At the DFT (r2SCAN) level, an O atom (bonded to 1 In, 1 Ga and 2 Zn; 3.40 Å from the defect) at an O vacancy holding one H (charge +1; as H on metal; the missing O was bonded to 1 Ga and 2 Zn; nearest metals Ga at 1.8 Å, Zn at 2.1 Å, Zn at 2.8 Å, In at 3.1 Å and Ga at 3.7 Å) in reduced-density amorphous InGaZnO₄ (ρ = 4.75 g cm⁻³) (remark: not checked against measurements; a learned potential made the glass; without the cell's charged background, about 0.2 eV higher per unit of positive charge; with the core hole its sign may differ) shows an initial-state O 1s core-level shift (CLS) from the mean O binding energy in the defect-free film of 0.28 eV and an initial-state contribution to the O 1s binding energy shift, referenced to the same atom with no defect present of 0.07 eV.